According to HSE06, PtZrO4 (I41md, #109) has a volumetric mass density of 8.205 g cm⁻³, a mean nearest-neighbour distance of 2.004 Å, a lattice parameter a of 6.678 Å, a lattice parameter c of 6.359 Å and a mean distance d_avg of the 6 nearest atoms from the Zr site of 2.077 Å. At the PBEsol level, CdMnSc2C (P4/mmm, #123) (remark: not the ground state; doubtful) shows a volumetric mass density of 5.765 g cm⁻³, a mean nearest-neighbour distance of 2.246 Å, a lattice parameter a of 4.569 Å, a lattice parameter c of 3.715 Å and a mean distance d_avg of the 12 nearest atoms from the Cd site of 3.040 Å. According to r²SCAN, SnTi2SiO8 (Imm2, #44) has a volumetric mass density of 5.038 g cm⁻³, a mean nearest-neighbour distance of 1.864 Å, a lattice parameter a of 6.410 Å, a b lattice parameter of 6.421 Å, a lattice parameter c of 5.934 Å and a mean distance d_avg of the 6 nearest atoms from the Ti site of 1.967 Å. At the PBEsol level, NpLi3O4 (Fmmm, #69) shows a volumetric mass density of 6.480 g cm⁻³, a mean nearest-neighbour distance of 2.040 Å, a lattice parameter a of 6.277 Å, a b lattice parameter of 8.235 Å, a lattice parameter c of 12.76 Å and a mean first-shell distance at the Li site of 2.174 Å. At the HSE06 level, TlSeS (P21/c) shows a volumetric mass density of 5.852 g cm⁻³, a mean nearest-neighbour distance of 2.472 Å, a lattice parameter a of 5.283 Å, a b lattice parameter of 9.605 Å, a lattice parameter c of 7.055 Å and a conventional unit-cell parameter β of 90.15 degrees. According to PBEsol, Mg6Cd2Zn4Te3Se9 (Pm) has a volumetric mass density of 4.460 g cm⁻³, a mean nearest-neighbour distance of 2.550 Å, a lattice parameter a of 7.299 Å, a b lattice parameter of 4.227 Å, a lattice parameter c of 20.96 Å and a conventional unit-cell parameter β of 96.56 degrees. According to r²SCAN, Al9Cu4Pt2 (P-3m1, #164) has a volumetric mass density of 6.489 g cm⁻³, a mean nearest-neighbour distance of 2.462 Å, a lattice parameter a of 4.181 Å, a lattice parameter c of 15.00 Å and a mean distance d_avg of the 11 nearest atoms from the Pt site of 2.642 Å. At the r2SCAN+rVV10 level, Sn2H2Cl4 (P21/c, #14) shows a volumetric mass density of 3.217 g cm⁻³, a mean nearest-neighbour distance of 2.022 Å, a lattice parameter a of 7.534 Å, a b lattice parameter of 6.179 Å, a lattice parameter c of 8.830 Å and a conventional unit-cell parameter β of 106.8 degrees. At the r2SCAN+D3(BJ) level, C12H10Cl2CdN2O4 (P-1, #2) shows a volumetric mass density of 2.115 g cm⁻³, a mean nearest-neighbour distance of 1.269 Å, a lattice parameter a of 3.705 Å, a b lattice parameter of 6.529 Å, a lattice parameter c of 14.23 Å and a mean distance d_avg of the 6 nearest atoms from the Cd site of 2.539 Å. According to PBEsol, AlScSi2 (P-3m1, #164) has a volumetric mass density of 3.055 g cm⁻³, a mean nearest-neighbour distance of 2.516 Å, a lattice parameter a of 4.060 Å, a lattice parameter c of 9.755 Å and a mean distance d_avg of the 12 nearest atoms from the Sc site of 2.962 Å. According to r²SCAN, Hf4Pd2AgAu5 (I4mm) (I4mm order with 10% unlike pairs) has a volumetric mass density of 15.66 g cm⁻³, a mean nearest-neighbour distance of 2.837 Å, a lattice parameter a of 4.967 Å and a lattice parameter c of 17.36 Å. At the PBEsol level, U2KTe6 (Immm, #71) shows a volumetric mass density of 7.307 g cm⁻³, a mean nearest-neighbour distance of 3.094 Å, a lattice parameter a of 4.156 Å, a b lattice parameter of 6.047 Å, a lattice parameter c of 23.16 Å and a mean distance d_avg of the 4 nearest atoms from the Te site of 3.075 Å. At the r²SCAN level, ordered Mg0.8Zn0.2S (R-3m, #166) shows a volumetric mass density of 3.108 g cm⁻³, a mean nearest-neighbour distance of 2.578 Å, a lattice parameter a of 3.656 Å, a lattice parameter c of 44.72 Å and a mean distance d_avg of the 6 nearest atoms from the S site of 2.584 Å. When MnSrF6 (BaGeF6 type, R-3m) is measured, the density is 4.43 g/cm³ (powder, X-ray density). At the PBEsol level, MnSrF6 (P312, #149) shows a volumetric mass density of 3.493 g cm⁻³, a mean nearest-neighbour distance of 1.888 Å, a lattice parameter a of 5.300 Å, a lattice parameter c of 5.013 Å and a mean distance d_avg of the 6 nearest atoms from the Sr site of 2.417 Å. According to r²SCAN, Al3Ti5 (I4/mcm, #140) has a volumetric mass density of 3.956 g cm⁻³, a mean nearest-neighbour distance of 2.681 Å, a lattice parameter a of 10.40 Å, a lattice parameter c of 4.976 Å and a mean first-shell distance at the Ti site of 3.009 Å. According to r²SCAN, Mn3Hg3S4Te2 (P3m1) has a volumetric mass density of 5.902 g cm⁻³, a mean nearest-neighbour distance of 2.559 Å, a lattice parameter a of 4.251 Å, a lattice parameter c of 20.67 Å and a mean distance d_avg of the 4 nearest atoms from the Mn site of 2.548 Å. In experiments on RuAsS (arsenopyrite type, P21/c), the density is 7.08 g/cm³ (298 K, X-ray density). According to r²SCAN, RuAsS (P21, #4) has a volumetric mass density of 7.067 g cm⁻³, a mean nearest-neighbour distance of 2.341 Å, a lattice parameter a of 5.936 Å, a b lattice parameter of 5.922 Å, a lattice parameter c of 6.013 Å and a conventional unit-cell parameter β of 112.3 degrees. When PbS (phase not stated) is measured, the density is 7500 kg/m³ (cubic). At the r2SCAN+rVV10 level, PbS (lead(II) sulfide) (Amm2, #38) shows a volumetric mass density of 6.940 g cm⁻³, a mean nearest-neighbour distance of 2.732 Å, a lattice parameter a of 4.094 Å, a b lattice parameter of 10.06 Å, a lattice parameter c of 8.340 Å and a mean first-shell distance at the Pb site of 2.775 Å. At the PBEsol level, Ag2CdSTe (P3m1) shows a volumetric mass density of 6.847 g cm⁻³, a mean nearest-neighbour distance of 2.635 Å, a lattice parameter a of 4.332 Å, a lattice parameter c of 7.278 Å and a mean first-shell distance at the Ag site of 2.864 Å. At the PBEsol level, Cd4Mg6TeS3Se6 (Pm) shows a volumetric mass density of 4.053 g cm⁻³, a mean nearest-neighbour distance of 2.538 Å, a lattice parameter a of 7.313 Å, a b lattice parameter of 4.224 Å, a lattice parameter c of 17.32 Å and a conventional unit-cell parameter β of 97.95 degrees. According to r2SCAN+rVV10, CaH2S2 (P-3m1, #164) has a volumetric mass density of 1.858 g cm⁻³, a mean nearest-neighbour distance of 1.643 Å, a lattice parameter a of 4.339 Å, a lattice parameter c of 5.821 Å and a mean distance d_avg of the 6 nearest atoms from the Ca site of 2.841 Å. At the r2SCAN+rVV10 level, HfSi4C3Ge2 (Imm2, #44) shows a volumetric mass density of 5.389 g cm⁻³, a mean nearest-neighbour distance of 2.012 Å, a lattice parameter a of 3.141 Å, a b lattice parameter of 3.308 Å, a lattice parameter c of 28.00 Å and a mean distance d_avg of the 2 nearest atoms from the Hf site of 2.142 Å. At the PBEsol level, Sr2Pt3Ag4 (Fmmm) shows a volumetric mass density of 11.18 g cm⁻³, a mean nearest-neighbour distance of 2.819 Å, a lattice parameter a of 5.392 Å, a b lattice parameter of 9.431 Å, a lattice parameter c of 13.93 Å and a mean distance d_avg of the 8 nearest atoms from the Pt site of 2.774 Å. According to r²SCAN, V2GeO6 (C2/m, #12) (ferromagnetic (010) planes stacked antiferromagnetically) has a volumetric mass density of 4.902 g cm⁻³ and a mean nearest-neighbour distance of 1.895 Å.